DFT results

ScTi7Ta8C16 (P-1) by r2SCAN => bulk modulus 291 GPa
alpha-aluminum arsenate by HSE06 with spin-orbit coupling where it matters, at 300 K => density-of-states mass of the electrons in HSE06 0.49 mₑ
Nb3W (Fm-3m), (110) surface by r2SCAN+rVV10 => work function 4.69 eV
Ti<sub>5</sub>Te<sub>8</sub>(31-2) surface (C2/m) by r2SCAN => surface energy 0.39 J/m²